Simulation summary

crystal, case, functional, remark, Zn 2p3/2 core-electron binding energy (CEBE) from the adsorbate-free substrate's vacuum level on a scale anchored to one measured line [eV]
bare amorphous InGaZnO4, "surface Zn atom (bonded to 3 O, and to F of the adsorbate; 1.6 Å below the adsorbate-free surface's top heavy atom) beside intact adsorbed WF6, coverage 0.86 per nm²", PBEsol ΔSCF on r2SCAN+rVV10 geometries, "its lab check passed, but had no case like this; one small patch, and a learned potential made the glass; partly dissociated, with a bond stretched by over 18%; its calibration, in a metal, may not carry over; a bond of the surface opens", 1027.42